1. amorphous InGaZnO4 of low density (5.24 g/cm³), Zn atom (bonded to 4 O; 3.54 Å from the defect) at an O vacancy (charge +2; the missing O was bonded to 2 In and 1 Zn; nearest metals In at 2.0 Å, In at 2.1 Å, Zn at 2.3 Å, Ga at 3.1 Å and Zn at 3.2 Å): LAK on r2SCAN geometries (remark: such values missed their lab check; a learned potential made the glass; includes a lasting rearrangement of the glass) C_Q (e²qQ/h) of ⁶⁷Zn 21.0 MHz
2. amorphous phase of In-Ga-Zn-O with 2:1:2 cation stoichiometry, Zn atom (bonded to 4 O at 1.97 to 2.07 Å), defect-free, quenched sample 1: r2SCAN with semicore states (remark: such values missed their lab check; a learned potential made the glass) C_Q (e²qQ/h) of ⁶⁷Zn 33.7 MHz
3. amorphous phase of In-Ga-Zn-O with 1:3:6 cation stoichiometry, Zn atom (bonded to 4 O; 2.45 Å from the defect) at interstitial H (charge -1; as a hydroxyl; nearest metals Zn at 2.4 Å, Zn at 2.7 Å, In at 2.7 Å, In at 2.7 Å and In at 2.8 Å): r²SCAN (remark: such values missed their lab check; a learned potential made the glass; metals trap two of the electrons, and in HSE06 such forms are almost never as stable as charge +1; includes a lasting rearrangement of the glass; the sign means little, as η is near 1) C_Q (e²qQ/h) of ⁶⁷Zn 20.3 MHz, EFG asymmetry parameter η 0.96
4. amorphous In-Ga-Zn oxide (In:Ga:Zn = 1:3:2), Zn atom (bonded to 5 O; to 4 O without the defect; 3.33 Å from the defect) at an O vacancy (charge 0; the missing O was bonded to 3 Ga; nearest metals Ga at 1.4 Å, Ga at 1.6 Å, Ga at 3.3 Å, Zn at 3.3 Å and Zn at 3.3 Å): LAK on r2SCAN geometries (remark: such values missed their lab check; a learned potential made the glass) C_Q (e²qQ/h) of ⁶⁷Zn 28.6 MHz